Within ωB97X-D3(BJ), the transition state of the gas-phase oxidative addition Ir(EtCp) + NH3 → IrH(EtCp)(NH2) (triplet path) is found to have a magnitude of the imaginary frequency of 1319 cm-1, a total Hirshfeld charge on the first reactant's atoms of -0.06 e and a net spin population on the first reactant's atoms of 1.62.
the gas-phase protonolysis TS for SiH3N(CH3)2 + CH3OH → SiH3OCH3 + HN(CH3)2 (singlet reaction channel) was studied in ωB97X-D3(BJ), where its magnitude of the imaginary frequency equals 1136 cm-1 and its total Hirshfeld charge on the first reactant's atoms equals 0.08 e.
the transition state of the gas-phase silylation SiF4 + SiH4 → SiH3SiF3 + HF (singlet path) was studied in ωB97X-D3(BJ), where its magnitude of the imaginary frequency equals 1095 cm-1, its Si-H distance (additional bond between the two reactants) equals 1.75 Å, its Si-H Mayer bond order (additional bond between the two reactants) equals 0.22 and its total Hirshfeld charge on the first reactant's atoms equals -0.20 e.
the gas-phase CuCl + HCl → CuHCl2 oxidative addition transition state (on the S = 1 surface) was studied in ωB97X-D3(BJ), where its magnitude of the imaginary frequency equals 695 cm-1, its total Hirshfeld charge on the first reactant's atoms equals 0.13 e and its net spin population on the first reactant's atoms equals 1.49.
Within ωB97X-D3(BJ), the gas-phase protonolysis TS for Pt(CH2CHCH2)2 + HCl → Pt(CH2CHCH2)Cl + CH3CHCH2 (singlet reaction channel) is found to have a magnitude of the imaginary frequency of 922 cm-1, a Pt-H distance (additional bond between the two reactants) of 1.98 Å, a Pt-H Mayer bond order (additional bond between the two reactants) of 0.16 and a total Hirshfeld charge on the first reactant's atoms of 0.47 e.
the gas-phase protonolysis TS for Si(CH3)4 + HCl → SiCl(CH3)3 + CH4 (singlet reaction channel) was studied in ωB97X-D3(BJ), where its magnitude of the imaginary frequency equals 312 cm-1, its Si-H distance (additional bond between the two reactants) equals 1.85 Å, its Si-H Mayer bond order (additional bond between the two reactants) equals 0.17 and its total Hirshfeld charge on the first reactant's atoms equals 0.36 e.
Within ωB97X-D3(BJ), the transition state of the gas-phase reaction Si(OCH3)3(CH2CH2CH3) + C6H5OH → Si(OCH3)2(OC6H5)(CH2CH2CH3) + CH3OH (singlet path; second reactant: a molecular model of a phenolic hydroxyl; surface modeled: an oxidised carbon mask, or a resist) is found to have a magnitude of the imaginary frequency of 276 cm-1 and a total Hirshfeld charge on the first reactant's atoms of 0.09 e.
the transition state (TS) for gas-phase formation of W(OSi(OSiH3)3)F5 and HF from WF6 and Si(OH)(OSiH3)3 (singlet path; second reactant: a molecular model of a lone silanol; surface modeled: silica) was studied in ωB97X-D3(BJ), where its magnitude of the imaginary frequency equals 385 cm-1 and its total Hirshfeld charge on the first reactant's atoms equals 0.00 e.
Within ωB97X-D3(BJ), the gas-phase silylation TS for B(CH3)3 + Si2H6 → CH3B(CH3)SiH3 + SiH3CH3 (singlet reaction channel) is found to have a magnitude of the imaginary frequency of 305 cm-1, a B-Si distance (additional bond between the two reactants) of 2.26 Å, a B-Si Mayer bond order (additional bond between the two reactants) of 0.36 and a total Hirshfeld charge on the first reactant's atoms of -0.05 e.
the transition state of the gas-phase ligand exchange Rh(acac)(cod) + Al(CH3)3 → Rh(CH3)(cod) + Al(acac)(CH3)2 (singlet path, step 2 of 2; acac: acetylacetonate, cod: 1,5-cyclooctadiene) was studied in ωB97X-D3(BJ), where its magnitude of the imaginary frequency equals 72 cm-1, its Rh-Al distance (additional bond between the two reactants) equals 2.61 Å, its Rh-Al Mayer bond order (additional bond between the two reactants) equals 0.24 and its total Hirshfeld charge on the first reactant's atoms equals 0.23 e.
Within ωB97X-D3(BJ), the transition state of the gas-phase reaction CH3CH2OH + Si(CH3)(OSiH3)3 → CH4 + Si(OSiH3)3(OCH2CH3) (singlet path; second reactant: a molecular model of a methyl; surface modeled: a low-k organosilicate) is found to have a magnitude of the imaginary frequency of 1224 cm-1, a H-Si distance (additional bond between the two reactants) of 1.82 Å, a H-Si Mayer bond order (additional bond between the two reactants) of 0.18 and a total Hirshfeld charge on the first reactant's atoms of 0.06 e.
the transition state of the gas-phase oxidative addition Mo(CH2CHCH2)Cp(CO) + Si2H6 → Mo(CH2CHCH2)(SiH3)2Cp(CO) (singlet path, step 1 of 2) was studied in ωB97X-D3(BJ), where its magnitude of the imaginary frequency equals 295 cm-1 and its total Hirshfeld charge on the first reactant's atoms equals 0.03 e.
Within ωB97X-D3(BJ), the transition state of the gas-phase protolysis MoO2Br2 + HCOOH → MoO2(HCOO)Br + HBr (singlet path) is found to have a magnitude of the imaginary frequency of 93 cm-1 and a total Hirshfeld charge on the first reactant's atoms of 0.07 e.
the transition structure for the gas-phase conversion of HfI4 and SiCl(OSiH3)3 into HfClI3 and SiI(OSiH3)3 (singlet path; second reactant: a molecular model of a chloride; surface modeled: silica) was studied in ωB97X-D3(BJ) (remark: another of the model's groups binds in the highest saddle, which may lie too low), where its magnitude of the imaginary frequency equals 73 cm-1, its Hf-O distance (additional bond between the two reactants) equals 2.28 Å, its Hf-O Mayer bond order (additional bond between the two reactants) equals 0.33 and its total Hirshfeld charge on the first reactant's atoms equals -0.04 e.
the gas-phase protonolysis TS for WOF4 + CH3OH → WO(CH3O)F3 + HF (singlet reaction channel) was studied in ωB97X-D3(BJ), where its magnitude of the imaginary frequency equals 705 cm-1 and its total Hirshfeld charge on the first reactant's atoms equals -0.15 e.